With rev-vdW-DF2, we obtain for tantalum atom replacing tungsten in a free-standing 2H-WS2 monolayer (remark: such values missed their lab check) an E(0/1-) - E_VBM of 0.49 eV, an E_CBM - E(0/1-) of 1.37 eV and an absolute (0/-1) transition level (vacuum level = 0) of -5.44 eV. With HSE06 ΔSCF, we obtain for an O atom (bonded to 2 Si at 1.63 to 1.64 Å with an angle of 125°; 2.8 Å from the defect's centre; 0.6 Å into the amorphous SiO2 from the interface) at a C dangling bond (backed by three Si) with added F (charge 0; 0.2 Å into the 4H-SiC from the interface) in a stack of SiO2-covered 4H-SiC(11-20) (remark: atoms' shifts narrowly missed their lab check; one small model of the interface) an O 1s chemical shift relative to the same atom in the absence of the defect of -0.20 eV. With HSE06 ΔSCF on r²SCAN+rVV10 geometries, we obtain for a C atom (in C5H7O2; bonded to O and 2 C; one of 2 alike) of reacted acetylacetone (enol) (split into C5H7O2 (on Zr) and H (on O)) on hydroxylated monoclinic ZrO2(-111) surface (4.5 bridging OH/nm²) (surface concentration Γ = 0.75 nm⁻²) (remark: its lab check passed, but had no case like this; other products may be lower; less sure, as electrons probably drifted into a level that the hole pulls down) a C 1s binding energy (referenced to the vacuum level of the adsorbate-free surface, calibrated to one measured line) of 291.95 eV. With GGA-PBEsol, we obtain for GaN in the NaCl (B1) structure containing 16.7% zinc and 16.7% silicon on the metal sites (relaxed lattice parameters and positions (zero stress), one Ga32Zn8Si8N48 SQS, no configurational averaging) (remark: the same calculation in r2SCAN+rVV10 missed its lab check) an energy relative to the wurtzite-type (B4) structure of 766.2 meV per formula unit.